We ran WC on Fe$_{5}$Ga (space group Cmmm) (+1.6% biaxial strain in the (001) plane) and found that its calculated bandgap is 0.0 eV. We ran HSE06 on Ga2SbB2P5 (space group Cm) and found that its lowest Γ-point phonon frequency excluding acoustic modes (imaginary reported as negative) is 61.32 cm⁻¹.